monoclinic Li4Fe5P6O24 in Pc by r2SCAN+U → volume expansion on Li insertion, relative to the empty host 4.2 %, mean deinsertion voltage from the starting composition to the Li-free host 4.97 V, average binding energy of the Li atoms 4.97 eV/atom, energy of the fully Li-extracted structure relative to competing phases 107 meV/atom, E_hull after complete Li extraction 107 meV/atom